Computed values

We ran PBEsol on a titanium substitutional on tantalum in ferroelectric lithium tantalate (1 in 8) (remark: doubtful) and found that its total magnetization of the cell is 0.998 μB and its maximum site-projected spin moment is 0.109 μB. When neutral interstitial hydrogen in trigonal Si3Ge2Sn (P3m1, trigonal) (under +1% of biaxial strain in the (0001) plane (on the ordered crystal's own axes), 24-atom cell) is calculated with HSE06 (remark: doubtful), the total magnetization of the cell is 0.499 μB and the maximum site-projected spin moment is 0.045 μB. We ran PBE on a zinc substitutional on aluminum in rhombohedral AlGaNP (R3m, rhombohedral) (1 in 7) (remark: doubtful) and found that its total magnetization of the cell is 0.026 μB and its maximum site-projected spin moment is 0.002 μB. We ran r2SCAN+D3(BJ) on an antimony substitutional on sulfur (next to 3 In) in 3R-indium zinc sulfide (25% Sb) (remark: doubtful) and found that its total magnetization of the cell is 0.306 μB and its maximum site-projected spin moment is 0.123 μB. When Hg substituting for Al in CuAlCl4 (P-42c) (1 in 4) is calculated with PBEsol, the total magnetization of the cell is 0.999 μB and the maximum site-projected spin moment is 0.179 μB. When a nitrogen substitutional on oxygen in orthorhombic zinc(II) oxide (Imm2, orthorhombic) (under -4.5% of biaxial strain in the (110) plane, 12.5% N) is calculated with HSE06 (remark: doubtful), the total magnetization of the cell is 1 μB. We ran PBE on a neutral N interstitial in GeSi5N8 (R-3m) (28-atom cell) and found that its total magnetization of the cell is 1 μB and its maximum site-projected spin moment is 0.449 μB. We ran rev-vdW-DF2 on a neutral vacant tungsten site in orthorhombic ordered W0.5Mo0.5S2 (Pmma, orthorhombic) (24-atom cell) (remark: doubtful: the moment doesn't fit the electron count, so bands are partly filled on this k-mesh) and found that its total magnetization of the cell is 1.74 μB and its maximum site-projected spin moment is 0.277 μB. We ran PBE+D3 on neutral interstitial gallium in trigonal AlGa4InN6 (P3m1, trigonal) (36-atom cell) and found that its total magnetization of the cell is 1 μB and its maximum site-projected spin moment is 0.266 μB. We ran PBE on a neutral vacant nickel site in a sheet of nickel gallium sulfide (28-atom cell) and found that its total magnetization of the cell is 4 μB and its maximum site-projected spin moment is 0.885 μB. When a nitrogen substitutional on oxygen in hexagonal lanthanum(III) oxide (P6/mmm, hexagonal) (under +2% of biaxial strain in the (0001) plane, 1 in 18) is calculated with PBE+D3, the total magnetization of the cell is 1 μB and the maximum site-projected spin moment is 0.877 μB. We ran PBE on a neutral sulfur-on-tin antisite defect in rhombohedral SnInCo3S2 (R-3m, rhombohedral) (28-atom cell) (remark: doubtful: the moment doesn't fit the electron count, so bands are partly filled on this k-mesh) and found that its total magnetization of the cell is 1.83 μB and its maximum site-projected spin moment is 0.237 μB. We ran PBE on a nitrogen substitutional on oxygen (next to 1 Ge and 2 Si) in orthorhombic ordered Ge0.5Si0.5O2 (Cmmm, orthorhombic) (under +2% of biaxial strain in the (001) plane ({001} on the underlying tetragonal axes), 6.25% N) and found that its total magnetization of the cell is 1 μB and its maximum site-projected spin moment is 0.561 μB. When a silicon substitutional on nitrogen (site 2 of 2) in rhombohedral B3N2P (R32, rhombohedral) (1 in 12) is calculated with PBE+D3 (remark: doubtful), the total magnetization of the cell is 0.483 μB and the maximum site-projected spin moment is 0.085 μB. We ran PBEsol on a neutral vacant oxygen site (site 1 of 4) in orthorhombic Ti2PbSrO6 (Pmm2, orthorhombic) (40-atom cell) (remark: doubtful) and found that its total magnetization of the cell is 0.192 μB and its maximum site-projected spin moment is 0.024 μB. We ran PBEsol on In substituting for Cd (site 6 of 6) in Cd6S3SeTe2 (P3m1) (1 in 18) (remark: doubtful) and found that its total magnetization of the cell is 0.455 μB and its maximum site-projected spin moment is 0.036 μB.